KBaBO3 (C2/m) by TASK → theoretical TASK lowest direct band gap minus fundamental band gap 0.06 eV
LaPd2Ga3 (P6/mmm) by DFT-PBEsol → ρ 8.66 g/cm³, formation energy ΔE_cp relative to the most competing phases 16 meV per atom, density of states at the Fermi energy 0.40 per eV per atom
Fe13Si2 (P-1), (111) surface plane by DFT (r2SCAN) → surface energy 2.49 J/m²
Fe4O5 (Cmcm) by HSE06, on the structure from r²SCAN+U, of the electrons alone, at long wavelengths → linear birefringence 0.229, n 2.653
Mg6SeS5 (C2/m), (131) surface plane by DFT (r2SCAN) → surface energy 0.46 J/m²
La2N2S (C2/c) by strained cells' stresses (r²SCAN+rVV10) → longitudinal elastic constant supplied to AMSET 171 GPa
Cu2HgSnSe3S (Cm) by Boltzmann equation in r²SCAN+rVV10 (remark: without scattering by electrons) → κ_ph anisotropy ratio (max/min, 300 K, r2SCAN-BTE) 1.31, smallest principal value of the lattice thermal conductivity tensor at 300 K from the Boltzmann transport equation with r²SCAN 1.26 W/mK, average lattice thermal conductivity at 300 K from the Boltzmann transport equation with r2SCAN 1.49 W/mK
Zn3MnS4 (I-42m) by r²SCAN+U → average volume per atom 20.3 Å³ per atom
RbAlTe2 (I4/mcm) by r²SCAN+rVV10 → formation enthalpy -0.96 eV/atom
GdCo3Si2 (Imma) by DFT (r2SCAN) → formation enthalpy -0.57 eV/atom
InTeS (P21/c), (110) surface plane by r²SCAN+rVV10 → E_vac − E_VBM 5.05 eV
Zn3MnSe4 (P-43m) by DFT (r2SCAN) → average volume per atom 23.4 Å³ per atom
Ga2GeTe (I-42d), gap: G0W0, wavelength: 248, thickness: 500 by r²SCAN+rVV10 with independent particles and G0W0's gap → polarization-dependent absorption edge shift 0.10 eV, abs. coeff. (248 nm) 158.96 per μm, maximum theoretical power conversion efficiency (PCE) of a solar absorber layer 500 nm thick 29.7 %, electronic contribution to the relative permittivity at the independent-particle level 12.34
SrZn2Sn2 (P21/m) by DFT (r2SCAN) → ρ 6.23 g/cm³, formation energy ΔE_cp relative to the most competing phases -1 meV per atom, cohesive energy (E_coh) 2.65 eV/atom, density of states at the Fermi energy 0.18 per eV per atom
InSI (indium sulfide iodide) (I41/a) by hybrid DFT (HSE06) → average volume per atom 40.8 Å³ per atom
Li2BeGeSe4 (I-4) by at 0 K, r²SCAN → largest linear electro-optic coefficient at constant strain 3.88 pm/V, maximum ratio of clamped n³r to the dielectric constant in the field direction 6.31 pm/V, clamped n³r along the optimal direction 49.5 pm/V
MgCd4S5 (I-4) by BSE on r²SCAN → S K-edge XLD 0.01 Mb, BSE depth of the lowest-energy S K-edge XAS peak below the CBM -1.1 eV
Sm2InGe2 (P4/mbm) by phonons alone in r²SCAN, at 300 K → electron MFP at 300 K from r²SCAN 4.6 nm
CaBe2N2 (I4/mcm) by DFT (r2SCAN) → optical dielectric constant calculated with r2SCAN 4.77
MgZnGe2As4 (I-4) by Boltzmann equation in r²SCAN+rVV10 → relative coherence contribution to the lattice thermal conductivity at 300 K (BTE, r2SCAN) 0.65 %, κ_ph anisotropy ratio (max/min, 300 K, r2SCAN-BTE) 1.04, smallest principal value of the lattice thermal conductivity tensor at 300 K from the Boltzmann transport equation with r²SCAN 13.58 W/mK, average phonon broadening relative to mode frequency at 300 K from the BTE with the r2SCAN functional 0.71 %, r²SCAN+rVV10 κ_l,avg at T = 300 K 13.8 W/mK
C6O2N4F6 (P21/c) by at 0 K, the Pockels tensor → largest linear electro-optic coefficient at constant strain 0.00 pm/V, maximum clamped electro-optic figure of merit n³r/ε (ε along the field) 0.00 pm/V, highest clamped EO figure of merit n³r 0.00 pm/V
CsGdCdSe3 (Cmcm) by DFT (r2SCAN) → incompressibility 24 GPa
Zr2TaC2 (P-3m1) by isotropic Eliashberg theory in PBEsol → superconducting transition temperature from isotropic Eliashberg theory 0.2 K
Ti4C3O (R-3m), (0001) surface plane by DFT (r2SCAN) → WF 4.45 eV